Simulation summary

According to r2SCAN meta-GGA, Zr2NiP2 (space group P63/mmc) has a volume of 16.1 Å³ per atom. At the DFT-LDA level, Cs2IrCl4IBr (space group I4mm) (remark: doubtful: it includes the strain energy of another functional's geometry) shows a formation energy of -1.59 eV per atom. At the r2SCAN meta-GGA level, NbCoNiAl (space group F4̄3m) shows a lattice constant a of 5.962 Å, a density of 7.442 g/cm³, a mean distance to the nearest neighbour of 2.582 Å and a shortest distance between two atoms of 2.582 Å. According to MS1, an As substitutional on S (As(S)) (site 3 of 3) in Y₃CuGeS₇ (space group P6₃) (sublattice concentration 1/14) has a net spin moment of the cell of 1 μB and a largest spin moment on one atom of 0.234 μB. At the HSE06 hybrid DFT level, Ni₆Cu₄Sn₃Bi (space group Cm) shows a density of states within about 0.4 eV of the Fermi level of 0.325 states/eV per atom. At the r2SCAN meta-GGA level, a (0001) slab of Pd₂SnSe₃ (space group P3̄m1) (d_slab = 5.0 Å) shows a density of states within about 0.2 eV of the Fermi level of 0.688 states/eV per atom. According to r2SCAN meta-GGA, Hf₃TiZn (space group Cmcm) has a volume of 19.7 Å³ per atom. According to DFT (PBEsol), MgAs2O6 (space group P-31m) has an elastic constant C13 of 55.97 GPa, an elastic constant C33 of 181.6 GPa, an elastic constant C44 of 57.50 GPa, a Poisson's ratio (Hill average) of 0.258, a longitudinal speed of sound in a polycrystal of 7.164 km/s and a transverse speed of sound in a polycrystal of 4.091 km/s. At the HSE12s level, Cu substituting for Mg (14-fold site) in Mg2Au4AgZn (space group P4/mmm) (1 in 8) shows a density of states within about 0.4 eV of the Fermi level of 0.250 states/eV per atom. At the HSE06 hybrid DFT level, a (10-11) film of PtAg2 (about 11 Å thick ({511} on the underlying cubic axes), with Cu for the outermost Ag) shows a density of states within about 0.2 eV of the Fermi level of 0.288 states/eV per atom. According to r2SCAN meta-GGA, a (100) slab of InGa₄P₅ (space group I4̄m2) (d_slab = 7.8 Å) has an electron affinity of 4.07 eV. According to HSE06 hybrid DFT, a (100) slab of CoVO₄ (space group C2/m) (d_slab = 5.5 Å) has a theoretical band gap of 3.32 eV.